We ran HSE06 on r2SCAN geometries on a Ga atom (with a share of the trapped electrons; neighbours O at 1.87, 1.91 and 1.96 Å; nearest metal Zn at 2.45 Å; 3.39 Å from the defect) at an O vacancy (charge 0; the missing O was bonded to 2 In and 1 Ga; nearest metals In at 2.4 Å, In at 2.5 Å, Ga at 3.1 Å, Ga at 3.4 Å and In at 3.5 Å) in low-density a-InGaZnO4 model with ρ = 5.24 g·cm⁻³ (remark: such values missed their lab check; a learned potential made the glass) and found that its ⁷¹Ga quadrupolar coupling constant C_Q is -25.5 MHz and its quadrupole asymmetry parameter η is 0.69.